## MgLa2Co2 in P4/mbm, Al substituting for Co, 1 in 12
r²SCAN results
remark: doubtful: the cells may be in different spin or electronic states, so their differences needn't come from the stated change
substitution energy: -2.77 eV

## AuGeAs2 in I-42d, Ag substituting for Au, 1 in 8
MS-B86bl results
remark: doubtful: it includes the strain energy of another functional's geometry
substitution energy: 0.37 eV

## Ni11PtFe2Mn2 in P2/m, ruthenium-on-iron substitution (Ru_{Fe}), 1 of 4 replaced
MACE-MPA-0 (machine-learned potential) results
substitution energy: 1.07 eV

## In9LaCa2 in P4/mmm, strontium-on-calcium substitution (Sr_{Ca}), 1 of 4 replaced
r²SCAN+SOC results
substitution energy: 0.13 eV

## Cu4Ag5 in R3, cadmium-on-silver substitution (Cd_{Ag}) (site 1 of 3), 1 of 20 replaced
GGA-PBEsol results
substitution energy: -0.19 eV

## BiAu3Pd12 in P4/mmm, silver-on-palladium substitution (Ag_{Pd}) (site 3 of 5), 1 of 24 replaced
DFT-LDA results
remark: doubtful: it includes the strain energy of another functional's geometry
substitution energy: -0.11 eV

## BaSr2CaSe4 in P2/m, Sb substituting for Se (next to 2 Ba, 1 Ca and 3 Sr), 1 in 16
N12 results
remark: doubtful: it includes the strain energy of another functional's geometry
substitution energy: 3.49 eV

## MnLa4OS6 in P63mc, nitrogen-on-oxygen substitution (N_{O}), 1 of 4 replaced
r²SCAN+rVV10 results
remark: not the ground state
substitution energy: 5.04 eV

## Zn8PdCa3 in C2/m, cadmium-on-calcium substitution (Cd_{Ca}) (16-fold site), 1 of 9 replaced
rev-vdW-DF2 results
remark: doubtful: it includes the strain energy of another functional's geometry
substitution energy: 0.58 eV

## Zn3LaMg2 in P6/mmm, cadmium-on-magnesium substitution (Cd_{Mg}), 1 of 12 replaced
r²SCAN+SOC results
remark: doubtful: it includes the strain energy of another functional's geometry
substitution energy: -0.14 eV

## SnAg4Sr2Ge3 in C222, lead-on-silver substitution (Pb_{Ag}) (site 1 of 3), 1 of 12 replaced
PET-OMat-S (machine-learned potential) results
substitution energy: 0.22 eV

## CaCsI3 in Cmcm, bromine-on-iodine substitution (Br_{I}) (5-fold site), 1 of 18 replaced
r²SCAN results
substitution energy: -0.52 eV

## GaAlN2 in R3m, S substituting for N (next to 1 Al and 3 Ga), 1 in 16
SevenNet-0 (machine-learned potential) results
substitution energy: 1.95 eV

## SnIn2MgAs4 in I-42m, zinc-on-magnesium substitution (Zn_{Mg}), 1 of 4 replaced
DFT-LDA results
remark: doubtful: it includes the strain energy of another functional's geometry
substitution energy: 0.62 eV

## V-phase AlSc2Si2, cadmium-on-aluminum substitution (Cd_{Al}), 1 of 6 replaced
HSE results
substitution energy: 0.43 eV

## HfIrCu4 in F-43m, Ta substituting for Hf, 1 in 4
PET-OMAD-S (machine-learned potential) results
substitution energy: 0.76 eV

## AgTeO3 in P21/m, As substituting for Te (6-fold site), 1 in 8
GGA-PBEsol results
substitution energy: -0.25 eV

## CuHg2AlTe4 in Pmn21, Ni substituting for Al, 1 in 4
r²SCAN results
remark: doubtful
substitution energy: 1.76 eV

## CdAs2 in I4122, palladium-on-arsenic substitution (Pd_{As}), 1 of 16 replaced
HSE results
remark: doubtful: it includes the strain energy of another functional's geometry
substitution energy: 1.42 eV

## PtRh2Mg5 in Pbam, nickel-on-platinum substitution (Ni_{Pt}), 1 of 4 replaced
r²SCAN results
substitution energy: 1.82 eV

## Zr2Hf2S5Se3 in P3m1, arsenic-on-sulfur substitution (As_{S}) (site 5 of 5), 1 of 15 replaced
rVV10 results
remark: doubtful
substitution energy: 2.86 eV

## Ir4Sc2Mg2B in I4/mmm, tin-on-magnesium substitution (Sn_{Mg}), 1 of 8 replaced
PET-OMAD-S (machine-learned potential) results
substitution energy: 0.48 eV

## marrite (PbAgAsS3), chlorine-on-sulfur substitution (Cl_{S}) (3-fold site), 1 of 12 replaced
r²SCAN results
substitution energy: -0.21 eV

## CsBeBr3 in R3m, Cl substituting for Br, 1 in 27
HSE results
remark: doubtful: it relaxed to a cell whose proportions differ from the given one's by over 8%
substitution energy: -0.46 eV